Calculated properties

Task: estimate the r²SCAN+U result for Li5Ni4FeO10 [C2/m].
Answer: m_e* along b 1.3 mₑ, electron effective mass along [100] 1.4 mₑ and m_e* (⊥ ab) 32 mₑ

Q: What does r2SCAN give for Zr3Zn [Pmma, no. 51]?
A: The bare intraband plasma frequency ħω_p is 2.93 eV, the minimum unscreened plasma energy over polarizations is 1.91 eV, the position of the lowest plasmon resonance is 15.55 eV, the plasmonic figure of merit −ε′/ε″ at 633 nm is 0.18, the fraction of incident sunlight absorbed by an opaque specimen is 38 % and the luminous transmittance of a 10 nm thick film is 22 %.